compound & symmetry & method & remark & energy of formation [eV/atom] \\
\hline
SnGe4Se2Te3 & Cm & PW91 & doubtful: it includes the strain energy of another functional's geometry & -0.15 \\